* TiC/2.2 nm HfO2/0.4 nm SiO2 gate stack with 1 La in the cap plane, 3 vacancies in the oxygen plane, 4 vacancies in the contact plane, and 1 N and 2 O in the second plane: PBEsol interface lineup with HSE06 oxide band edges effective work function 4.65 eV